We ran DFT (PBEsol) on B4 Al0.67Sc0.33N with 4.17% As occupancy of the anion site (stress-free, one quasi-random Al32Sc16N46As2 cell) (remark: the same calculation in r2SCAN+rVV10 missed its lab check) and found that its electromechanical coupling kt² is 14.2 %.